Calculated properties

formula, case, theory, remark, initial-state O 1s binding energy relative to the average for oxygen in the defect-free film [eV], change in the atom's initial-state O 1s binding energy on introducing the defect [eV]
a-InGaZnO₄ obtained at a quenching rate of 270 K ps⁻¹, "O atom (bonded to 1 In, 2 Ga and 1 Zn; 2.62 Å from the defect) at an O vacancy holding one H (charge +1; as H on metal; the missing O was bonded to 2 In and 1 Ga; nearest metals Ga at 1.9 Å, In at 2.3 Å, In at 2.6 Å, Zn at 2.8 Å and In at 3.1 Å)", DFT-r2SCAN, "not checked against measurements; a learned potential made the glass; without the cell's charged background, about 0.2 eV higher per unit of positive charge; with the core hole its sign may differ", 1.01, 0.35